Computed values

PBEsol run on GaS, freestanding sheet finished: average in-plane Young's modulus Y2D = 83.77 N/m
PET-OMat-S (machine-learned potential) run on ordered Cd₀.₅Zn₀.₅Cl₂, freestanding sheet finished: average in-plane Young's modulus Y2D = 26.34 N/m
PBEsol run on BiCl₄Li, freestanding sheet finished: average in-plane Young's modulus Y2D = 17.94 N/m
SevenNet-0 (machine-learned potential) run on GeS, freestanding sheet (remark: doubtful: it relaxed to a cell whose proportions differ from the given one's by over 8%) finished: average in-plane Young's modulus Y2D = 17.33 N/m
PBE+D3 run on ordered In₀.₅Ga₀.₅Te, freestanding sheet finished: average in-plane Young's modulus Y2D = 46.93 N/m
PET-OMat-S (machine-learned potential) run on Se₂V, freestanding sheet finished: average in-plane Young's modulus Y2D = 57.36 N/m
PBEsol run on CdI₂, freestanding sheet finished: average in-plane Young's modulus Y2D = 24.63 N/m
PBEsol run on AuP, sheet finished: average in-plane Young's modulus Y2D = 24.27 N/m
PET-MAD-S 1.6+D3(BJ) (machine-learned potential) run on I₃Sb, freestanding sheet finished: average in-plane Young's modulus Y2D = 14.79 N/m
PBE run on MoS₂, freestanding sheet finished: average in-plane Young's modulus Y2D = 124.1 N/m
WC run on InSbSe₂Te, freestanding sheet finished: average in-plane Young's modulus Y2D = 56.85 N/m
PBEsol run on MoTe2, sheet finished: average in-plane Young's modulus Y2D = 87.72 N/m
MACE-MPA-0 (machine-learned potential) run on PdSe₂, freestanding sheet finished: average in-plane Young's modulus Y2D = 55.79 N/m
MACE-MPA-0 (machine-learned potential) run on BiS₃Sb, freestanding sheet finished: average in-plane Young's modulus Y2D = 49.63 N/m
PBEsol run on ordered W₀.₅Mo₀.₅Se₂, freestanding sheet finished: average in-plane Young's modulus Y2D = 107.9 N/m
PBE run on ordered In₀.₅Ga₀.₅S, freestanding sheet finished: average in-plane Young's modulus Y2D = 61.77 N/m
PBEsol run on I₂Pb, freestanding sheet finished: average in-plane Young's modulus Y2D = 13.60 N/m
PET-MAD-S 1.6 (machine-learned potential) run on MoSSe, sheet finished: average in-plane Young's modulus Y2D = 106.9 N/m
LDA run on GaInSe₃, freestanding sheet finished: average in-plane Young's modulus Y2D = 75.96 N/m
PET-OMat-S (machine-learned potential) run on InTe, sheet finished: average in-plane Young's modulus Y2D = 15.51 N/m
PBEsol run on SSeSn, freestanding sheet finished: average in-plane Young's modulus Y2D = 65.48 N/m
PBE run on ScSbSeTe2, sheet finished: average in-plane Young's modulus Y2D = 56.77 N/m
LDA run on S₄SnZr, freestanding sheet finished: average in-plane Young's modulus Y2D = 59.64 N/m
MACE-MPA-0 (machine-learned potential) run on FeI₂, freestanding sheet finished: average in-plane Young's modulus Y2D = 23.22 N/m